Calculated properties

pristine Mo(110), MoO2Cl2 adsorbed on a full inhibitor layer of benzaldehyde (bound by benzaldehyde → C7H5O* + ½ H2; 2.0 per nm²), less one molecule per cell,, 1.54 nm² surface unit cell, gas-phase pressure of 10 Pa
functional: transition-state theory on optB88-vdW//r2SCAN+rVV10
remark: not checked against measurements; with estimated vibrations
lg θeq for molecular adsorption at 400 °C, with no reactions considered: 0.0

NH* dissociation to H* and N* on the Ru(10-11) surface
functional: RPBE//rev-vdW-DF2
remark: not checked against measurements
reaction energy at infinite separation of the adsorbed species: -0.01 eV

ZrO2 (Pca2₁) doped with Sn at 18.8% of the cation sublattice, unstressed, one Zr26Sn6O64 SQS, +P to −P along the lowest unconstrained path located, 32 f.u. switched
functional: r2SCAN meta-GGA
remark: not checked against measurements
transition-state energy for polarization switching, relative to the initial polar state: 25.1 meV per formula unit

a-SiO2 with an OH site density of 4.1 sites/nm², inhibitor layer of methanesulfonic acid (bound by MeSO3H + OH* → CH3SO3* + H2O), 1.45 nm² supercell, coverage of 0.7 molecules/nm²
functional: r2SCAN+rVV10
remark: one patch of a glass that a learned potential made; the slab has a lower form
fraction of surface area covered by the molecules' vdW spheres: 0.14
largest gap diameter: 11.5 Å
mean height of the topmost atoms of the molecules above the surface: 2.4 Å

wurtzite AlN with Sc on 8.33% of the cation sites, (0001) film at +1% biaxial strain, one quasi-random Al44Sc4N48 cell
functional: r2SCAN+rVV10
remark: the same calculation in HSE06 missed its lab check
theoretical band gap (counting any defect levels): 4.5 eV

PH3/NiAl(110) with mixed Al/Ni termination
functional: rev-vdW-DF2
remark: this method missed its lab check
binding energy to the surface (negative if bound): -0.93 eV

slab model of the orthorhombic Pca21 Hf0.5Zr0.5O2 (101) surface (free-standing, 8 cation layers), polar axis along c, alternating Hf and Zr planes, 1 OH⁻ adsorbed on the positive surface and 1 H⁺ on the negative surface per 37 Å² cell
functional: r2SCAN+rVV10
remark: not checked against measurements; sensitive to the arrangement of H
vacuum level on the side the polarization points toward minus that on the opposite side: 0.14 eV
ionization energy shift with respect to the bare film (referenced to the bulk band edge, average of both faces): -0.45 eV

InGaZnO4 [P2/m], Si on Ga's site next to a vacancy of In, Ga and Zn ordered in rows, charge -1, spin 1/2, on the In site with 6 O at a mean 2.19 Å, about C1 symmetry, nucleus: In with 6 O at 2.13 to 2.23 Å, 5.1 Å from the atom with the most spin
functional: DD-PBE0 on HSE06 geometries
net unpaired spin inside the atomic Voronoi polyhedron: 0.000 electrons

4H-SiC [P63mc, #186], Rh in an interstitial position, M_tot = 1 μ_B at q = +2, M_tot = 2 μ_B at q = +1
functional: DD-r2SCAN
remark: the spin is unsure; the carrier changes its orbital on the way; such barriers missed their lab check, and real ones can be far lower
Marcus electron-capture barrier, q = +2: 2.01 eV
ΔEb for h⁺ capture (Marcus), initial charge state +1: 0.31 eV

vapor-phase conversion of NiCl2 and AlH3 into NiHCl and AlH2Cl by exchange of ligands
functional: PBE0-D3(BJ)//ωB97X-D3(BJ)
remark: not checked against measurements
ΔrH(298 K): -17.5 kJ mol⁻¹

RuAl [Pm-3m], free-standing 0.44 nm diameter [111] nanowire, 6 atoms per repeat, as Al3Ru3
functional: PBEsol on rescaled r2SCAN geometries
electronic density of states at the Fermi energy, N(EF): 0.603 states/(eV atom)

atomic oxygen adsorbed on Ti5Si3(0001) exposing both Si and Ti atoms
functional: optB88-vdW//rev-vdW-DF2
remark: the same calculation in rev-vdW-DF2 missed its lab check; the program warned about an electronic state; an adsorbed atom has sunk below the surface
formation energy referenced to gas-phase H2O and H2: -3.63 eV

gas-phase dissociation GaMe2(CH2SiMe3)⁻ → GaMe(CH2SiMe3)⁻ + CH3
functional: ωB97M-V//ωB97X-D3(BJ)
remark: not checked against measurements; the ion is at best metastable
ΔE of dissociation at 0 K: 2.02 eV

Ca2In [Pnma, #62], DFT-r2SCAN optimised structure, b0 < a0 < c0
functional: PBEsol + Boltzmann transport with a constant mean free path
remark: not checked against measurements
orbital magnetoresistance with the field perpendicular to the current (three-axis average, field × mean free path = 100 T nm): 3.6 %
orbital magnetoresistance with the field perpendicular to the current (three-axis average, field × mean free path = 1000 T nm): 93 %
ordinary (orbital) longitudinal magnetoresistance averaged over three axes at a field–mean-free-path product of 100 T nm: 1.6 %
ordinary (orbital) longitudinal magnetoresistance averaged over three axes at a field–mean-free-path product of 1000 T nm: 27 %

B4 Al0.75Sc0.25N with 4.17% cation deficiency and 4.17% nitrogen deficiency in the form of charge-compensating vacancies, σ = 0, monodomain, single SQS configuration, Al34Sc12N46
functional: HSE06 hybrid DFT
e33 piezoelectric coefficient: 2.84 C/m²
e31 piezoelectric coefficient: -0.55 C/m²
e15 piezoelectric coefficient: -0.17 C/m²
e31,f: -2.38 C/m²

O⁻ formation from gaseous CF3NO by electron-induced ion-pair dissociation, leaving a rearranged CF3N⁺ fragment, parent molecule: trifluoronitrosomethane
functional: PBE0-D3(BJ)//ωB97X-D3(BJ)
remark: not checked against measurements
0 K thermochemical limit for the reaction: 14.59 eV

bulk AlF3 [R-3c], etch reaction AlF3(s) + 3 CH3SH(g) → Al(SCH3)3(g) + 3 HF(g)
functional: rev-vdW-DF2//r2SCAN+rVV10
remark: only r2SCAN+rVV10 has a lab check's verdict
overall reaction energy per atom removed: 5.04 eV

perovskite SrTiO3, (110) film clamped to the lattice of BaSnO3, space group Cc
functional: DD-PBE0 on r2SCAN+rVV10 geometries
remark: not checked against measurements
theoretical band gap: 4.2 eV

surface reaction MoF6(ads) + SiH3(ads) → MoF5(ads) + SiH3F(ads) on Si-terminated Mo3Si(110)
functional: rev-vdW-DF2
remark: this method puts whole depositions too far uphill
reaction energy at infinite separation of the adsorbed species: -1.59 eV

atomic Ru adsorbed on the Al/Ru-terminated (110) facet of Ru2Al3 (structure type Os2Al3), ideal bulk-truncated surface
functional: r2SCAN meta-GGA
remark: this method missed its lab check on pure metals' adatoms; its lowest form is Ru on Al's site plus Al adatom; uses lower magnetic states in which it wasn't relaxed; this ideal face wouldn't be stable in equilibrium
saddle-point energy for migration across [-110] relative to the path's lowest metastable state: 0.66 eV

amorphous In-Ga-Zn oxide (In:Ga:Zn = 1:3:2), In atom (bonded to 5 O at 2.09 to 2.19 Å), defect-free, quenched sample 2
functional: r2SCAN with semicore states
remark: such values missed their lab check, which had only other elements; a learned potential made the glass; the sign means little, as η is near 1
indium-115 quadrupolar coupling C_Q: -109 MHz

amorphous phase of In-Ga-Zn-O with 3:1:1 cation stoichiometry, In atom (bonded to 5 O; 3.54 Å from the defect) at an O vacancy (charge 0; the missing O was bonded to 2 In and 1 Zn; nearest metals In at 1.3 Å, In at 2.2 Å, Zn at 2.8 Å, Ga at 3.2 Å and In at 3.5 Å)
functional: r2SCAN meta-GGA
remark: such values missed their lab check, which had only other elements; a learned potential made the glass; includes a lasting rearrangement of the glass
indium-115 quadrupolar coupling C_Q: 254 MHz
EFG asymmetry parameter η: 0.26

gas-phase reaction Al(EtCp)Cl2 → Al(CH3)Cl2 + cyclo[C(CH2)CHCHCHCH]
functional: rev-vdW-DF2//PBE0-D3(BJ)
remark: not checked against measurements
ΔrH(298 K): 137.1 kJ mol⁻¹

otherwise Cl-terminated Ge(001)-(2×1), reaction H* + H* → H2(g) (recombinative desorption) at the two atoms of one dimer (Ge-H and Ge-H), cell cross-section 2.56 nm² parallel to the surface
functional: transition-state theory on HSE06-D3(BJ)//r2SCAN+rVV10 with a ωB97M-V cluster correction
remark: r2SCAN+rVV10 missed its lab check on barriers
log10 of the rate coefficient for crossing the barrier, in s⁻¹, at 300 °C: -8.0
log10 of the rate coefficient for crossing the barrier, in s⁻¹, at 400 °C: -4.7
log10 of the rate coefficient for crossing the barrier, in s⁻¹, at 500 °C: -2.3

initially bare m-HfO2(-111) after adsorption of 0.8 HF/nm², simulation cell with a 1.31 nm² cross-section parallel to the surface
functional: r2SCAN+rVV10
remark: a rebuilt layer, which a real surface needn't reach
total number of ruptured back bonds in the cell: 1

reaction CaF(g) + e⁻ → Ca⁺(g) + F⁻(g) + e⁻
functional: PBE0-D3(BJ)//ωB97X-D3(BJ)
remark: not checked against measurements
0 K thermochemical limit for the reaction: 8.31 eV

amorphous phase of In-Ga-Zn-O with 1:3:6 cation stoichiometry, In atom (neighbours O at 2.09, 2.11, 2.13, 2.16 and 2.27 Å; nearest metal Ga at 2.94 Å; 3.9 Å from the defect) at an O vacancy (charge +1; the missing O was bonded to 2 Ga and 1 Zn; nearest metals Ga at 1.5 Å, Ga at 1.6 Å, Zn at 3.0 Å, Zn at 3.1 Å and Zn at 3.5 Å)
functional: HSE06 on r2SCAN geometries
remark: not checked against measurements; a learned potential made the glass; this method's Ga and In couplings were 30 to 70% too small in two measured radicals; the isotropic part lacks core polarization; this form is never the stable one in HSE06
Fermi contact term for ¹¹⁵In: 132 MHz
¹¹⁵In A-tensor principal value (smallest by absolute value): 129 MHz
principal ¹¹⁵In hyperfine coupling constant of intermediate magnitude: 129 MHz
strongest principal hyperfine coupling to the indium-115 nucleus: 137 MHz

dissociation of SiHI2* into SiI2* and H* on the Si-terminated TiSi(210) surface (lattice parameters b < c < a)
functional: harmonic transition-state theory on RPBE//rev-vdW-DF2
remark: a bond is so stretched that an adsorbate may be little more than its pieces; the barrier may be far too high, as the path may not begin at the reactant's lowest pose
log10 of the forward rate constant in s⁻¹ at 200 °C: 8.7
log10 of the forward rate constant in s⁻¹ at 300 °C: 9.5
log10 of the forward rate constant in s⁻¹ at 400 °C: 10.1
log10(k_rev/s⁻¹) at 300 °C, per site at unit coverages: 11.2

rutile TiO2 [P42/mnm, #136], Cu substituting for Ti, charge 0, spin 3/2, about C1 symmetry, nucleus: Ti with 6 O at 1.81 to 2.14 Å, 3.06 Å from the atom with the most spin
functional: r2SCAN on HSE06 geometries
remark: hardly checked against measurements for such a metal; a lower, rearranged state exists; in a test radical the isotropic part was over 25% off the all-electron value
isotropic part of the ⁴⁷Ti hyperfine tensor: 1.71 MHz
anisotropic HFCC b(⁴⁷Ti) in A∥ = A_iso + 2b: -0.14 MHz

gas-phase dissociative electron attachment e⁻ + MeCH=NH → CH3CHN⁻ + H, parent molecule: ethanimine
functional: ωB97M-V//ωB97X-D3(BJ)
remark: not checked against measurements
0 K thermochemical limit for the reaction: 3.22 eV

Pt5Se4 [P21/c, #14], DFT-r2SCAN optimised structure, b0 < a0 < c0
functional: LAK + Boltzmann transport with a constant mean free path
remark: the same calculation in r2SCAN missed its lab check
directional mean of the ordinary Hall coefficient for ωcτ ≪ 1 at 295 K (RH < 0 for electrons): 2.23 ×10⁻¹⁰ m³/C

dangling orbital on arsenic coordinated by two Ga and one Al in the vicinity of the interface that Al2O3 forms with the As-terminated (001) surface of GaAs, 1.0 Å into the GaAs from interface 2, the lower As-terminated (001) face of GaAs against Al2O3, total charge +1, reaction: As-H + H on an anion → bare As + H2
functional: HISS
remark: one path at one site in one model; the bonds that change differ from those named; an end point may not be fully relaxed; more than one step, with one saddle converged; the path dips below its start; the reactants have a lower arrangement; not checked against measurements
barrier for the forward reaction: 0.50 eV